Simulation summary

LDA on r2SCAN+rVV10 geometries predicts that a polar o-phase (Pca21) HfO2 (100) film with 6 layers of metal ions and vacuum on both sides (polar axis along c, 1×2 supercell, clean surfaces, 2 Sc substituting for Hf in the second cation layer, 1 O vacancy, both per 51 Å² supercell) (remark: not checked against measurements) has an E_sol(Sc), bixbyite Sc2O3 consumed, monoclinic HfO2 released of 0.405 eV per Sc and an E_vac offset change vs. undoped film (dopant-side face − far face) of -0.28 eV.